We ran PBEsol on B at the N position (next to 3 Hf and 3 Nb) in Hf3ZrNb4N8 (space group No. 187) (site fraction 1/16) and found that its density of states N(E) averaged over approximately EF ± 0.4 eV is 0.364 states/eV per atom.
When Au substituting for Rh in Zr2Rh (space group I4/mcm) (1 in 8) is calculated with r2SCAN, the density of states N(E) averaged over approximately EF ± 0.4 eV is 1.186 states/eV per atom.
When Fe7Co (space group No. 229) is calculated with PBE, the density of states N(E) averaged over approximately EF ± 0.4 eV is 0.905 states/eV per atom, the spin polarization P close to the Fermi level is 13.55 % and the maximum atom-resolved spin moment is 2.253 μB.
We ran LDA on P at the S position (site 3 of 3) in HfTi4S3Se7 (space group No. 156) (dopant: P, 16.7%) and found that its density of states N(E) averaged over approximately EF ± 0.4 eV is 0.323 states/eV per atom.